Computed values

amorphous phase of In-Ga-Zn-O with 5:1:6 cation stoichiometry, O atom (bonded to 1 In and 3 Zn; 3.05 Å from the defect) at interstitial H (charge +1; as a hydroxyl; nearest metals Zn at 2.5 Å, Zn at 2.6 Å, In at 2.7 Å, In at 3.0 Å and Zn at 3.3 Å) / LAK on r2SCAN geometries (remark: such values missed their lab check; a learned potential made the glass; the sign means little, as η is near 1) / C_Q (e²qQ/h) of ¹⁷O 1.18 MHz
amorphous phase of In-Ga-Zn-O with 4:2:3 cation stoichiometry, O atom (bonded to 1 In, 1 Ga and 1 Zn; to 2 In, 1 Ga and 1 Zn without the defect; 2.70 Å from the defect) at an O vacancy holding one H (charge -1; as H on metal; the missing O was bonded to 2 In and 2 Zn; nearest metals In at 2.1 Å, Zn at 2.2 Å, Zn at 2.3 Å, In at 2.4 Å and In at 2.8 Å) / LAK on r2SCAN geometries (remark: such values missed their lab check; a learned potential made the glass; it may ionize in a larger cell; metals trap two of the electrons, and in HSE06 such forms are almost never as stable as charge +1) / C_Q (e²qQ/h) of ¹⁷O 4.67 MHz
low-density a-InGaZnO4 model with ρ = 4.75 g·cm⁻³, O atom (bonded to 1 Ga and 2 Zn; 2.73 Å from the defect) at interstitial H (charge -1; as H on metal; nearest metals Ga at 1.6 Å, In at 2.3 Å, Zn at 2.7 Å, Ga at 3.0 Å and Ga at 3.0 Å) / LAK on r2SCAN geometries (remark: such values missed their lab check; a learned potential made the glass; usually not the lowest form at this charge; includes a lasting rearrangement of the glass) / C_Q (e²qQ/h) of ¹⁷O 3.78 MHz
amorphous phase of In-Ga-Zn-O with 2:1:3 cation stoichiometry, O atom (bonded to 1 In, 1 Ga and 1 Zn; 2.57 Å from the defect) at interstitial H (charge -1; as H on metal; nearest metals Ga at 1.7 Å, Zn at 2.0 Å, Zn at 2.4 Å, Zn at 2.8 Å and Zn at 3.2 Å) / HSE06 on r2SCAN geometries (remark: such values missed their lab check; a learned potential made the glass; usually not the lowest form at this charge) / C_Q (e²qQ/h) of ¹⁷O 3.95 MHz
amorphous In-Ga-Zn oxide (In:Ga:Zn = 2:1:2), O atom (bonded to 2 In, 1 Ga and 1 Zn; 3.56 Å from the defect) at interstitial H (charge -1; as a hydroxyl; nearest metals Zn at 2.5 Å, In at 2.7 Å, Ga at 2.7 Å, Ga at 2.9 Å and Ga at 3.0 Å) / HSE06 on r2SCAN geometries (remark: such values missed their lab check; a learned potential made the glass; it may ionize in a larger cell; metals trap two of the electrons, and in HSE06 such forms are almost never as stable as charge +1; includes a lasting rearrangement of the glass) / C_Q (e²qQ/h) of ¹⁷O 2.44 MHz
amorphous phase of In-Ga-Zn-O with 1:1:2 cation stoichiometry, O atom (bonded to 1 In, 1 Ga and 1 Zn; 3.30 Å from the defect) at an O vacancy holding one H (charge -1; as H on metal; the missing O was bonded to 1 In, 1 Ga and 2 Zn; nearest metals Zn at 2.1 Å, In at 2.3 Å, Zn at 2.3 Å, Ga at 2.5 Å and Ga at 3.4 Å) / HSE06 on r2SCAN geometries (remark: such values missed their lab check; a learned potential made the glass; metals trap two of the electrons, and in HSE06 such forms are almost never as stable as charge +1; includes a lasting rearrangement of the glass) / C_Q (e²qQ/h) of ¹⁷O -3.38 MHz
amorphous phase of In-Ga-Zn-O with 1:3:6 cation stoichiometry, O atom (bonded to 1 In, 1 Ga and 2 Zn; 3.00 Å from the defect) at interstitial H (charge -1; as H on metal; nearest metals Zn at 1.7 Å, Zn at 1.7 Å, Zn at 2.9 Å, Ga at 3.0 Å and Zn at 3.3 Å) / LAK on r2SCAN geometries (remark: such values missed their lab check; a learned potential made the glass; usually not the lowest form at this charge; includes a lasting rearrangement of the glass; the sign means little, as η is near 1) / C_Q (e²qQ/h) of ¹⁷O 1.53 MHz
amorphous In-Ga-Zn oxide (In:Ga:Zn = 1:3:2), O atom (bonded to 2 Ga and 1 Zn; 3.50 Å from the defect) at interstitial H (charge +1; as a hydroxyl; nearest metals Ga at 2.4 Å, Zn at 2.5 Å, Zn at 2.8 Å, Zn at 2.9 Å and Zn at 2.9 Å) / LAK on r2SCAN geometries (remark: such values missed their lab check; a learned potential made the glass) / C_Q (e²qQ/h) of ¹⁷O 3.70 MHz
amorphous In-Ga-O with In:Ga = 3:1, O atom (bonded to 1 In and 2 Ga; 3.86 Å from the defect) at an O vacancy (charge +2; the missing O was bonded to 3 In and 1 Ga; nearest metals In at 2.2 Å, Ga at 2.3 Å, In at 2.3 Å, In at 2.8 Å and Ga at 3.1 Å) / DFT-r2SCAN (remark: such values missed their lab check; a learned potential made the glass) / C_Q (e²qQ/h) of ¹⁷O 5.56 MHz / quadrupolar asymmetry 0.23
non-crystalline Ga2O3, O atom (bonded to 3 Ga; 2.52 Å from the defect) at an O vacancy (charge +2; the missing O was bonded to 3 Ga; nearest metals Ga at 2.2 Å, Ga at 2.4 Å, Ga at 2.7 Å, Ga at 3.4 Å and Ga at 3.5 Å) / LAK on r2SCAN geometries (remark: such values missed their lab check; a learned potential made the glass) / C_Q (e²qQ/h) of ¹⁷O 4.29 MHz
amorphous phase of In-Ga-Zn-O with 3:1:1 cation stoichiometry, O atom (neighbours Ga at 1.85 Å (which has 3 O), Zn at 2.03 Å (5 O), In at 2.26 Å (6 O), In at 2.33 Å (5 O); 2.81 Å from the defect) at an O vacancy holding one H (charge +1; as H on metal; the missing O was bonded to 2 In, 1 Ga and 1 Zn; nearest metals Ga at 1.9 Å, In at 2.4 Å, In at 2.5 Å, Zn at 2.6 Å and In at 3.4 Å) / LAK on r2SCAN geometries (remark: such values missed their lab check; a learned potential made the glass) / C_Q (e²qQ/h) of ¹⁷O -3.23 MHz / quadrupolar asymmetry 0.60
amorphous phase of In-Ga-Zn-O with 1:2:1 cation stoichiometry, O atom (bonded to 2 In and 2 Ga; 3.22 Å from the defect) at an O vacancy (charge 0; the missing O was bonded to 3 In; nearest metals In at 1.8 Å, In at 2.0 Å, In at 2.6 Å, Ga at 3.4 Å and Ga at 4.0 Å) / HSE06 on r2SCAN geometries (remark: such values missed their lab check; a learned potential made the glass; includes a lasting rearrangement of the glass) / C_Q (e²qQ/h) of ¹⁷O -3.18 MHz
amorphous Ga-Zn-O with Ga:Zn = 5:1, O atom (bonded to 3 Ga; 3.26 Å from the defect) at interstitial H (charge -1; as a hydroxyl; nearest metals Ga at 2.5 Å, Ga at 2.6 Å, Ga at 2.6 Å, Ga at 2.7 Å and Ga at 2.8 Å) / LAK on r2SCAN geometries (remark: such values missed their lab check; a learned potential made the glass; metals trap two of the electrons, and in HSE06 such forms are almost never as stable as charge +1) / C_Q (e²qQ/h) of ¹⁷O 4.19 MHz
amorphous phase of In-Ga-Zn-O with 1:1:4 cation stoichiometry, O atom (bonded to 2 In and 1 Zn; 2.84 Å from the defect) at an O vacancy holding two H (charge +2; as one H on metal and a hydroxyl; the missing O was bonded to 1 In and 3 Zn; nearest metals Zn at 1.9 Å, Zn at 2.0 Å, Zn at 2.4 Å, In at 2.6 Å and Ga at 3.1 Å) / LAK on r2SCAN geometries (remark: such values missed their lab check; a learned potential made the glass) / C_Q (e²qQ/h) of ¹⁷O 5.58 MHz
amorphous In-Ga oxide (In:Ga = 1:1), O atom (bonded to 2 In and 1 Ga; 2.50 Å from the defect) at an O vacancy holding one H (charge -1; as H on metal; the missing O was bonded to 4 In; nearest metals In at 2.1 Å, In at 2.3 Å, In at 2.3 Å, In at 2.6 Å and Ga at 3.1 Å) / LAK on r2SCAN geometries (remark: such values missed their lab check; a learned potential made the glass; it may ionize in a larger cell; metals trap two of the electrons, and in HSE06 such forms are almost never as stable as charge +1) / C_Q (e²qQ/h) of ¹⁷O 4.25 MHz
amorphous Ga-Zn-O with Ga:Zn = 2:1, O atom (bonded to 3 Ga; 2.83 Å from the defect) at interstitial H (charge -1; as H on metal; nearest metals Ga at 1.6 Å, Zn at 1.8 Å, Ga at 2.9 Å, Ga at 3.2 Å and Zn at 3.2 Å) / LAK on r2SCAN geometries (remark: such values missed their lab check; a learned potential made the glass; usually not the lowest form at this charge; includes a lasting rearrangement of the glass) / C_Q (e²qQ/h) of ¹⁷O 5.80 MHz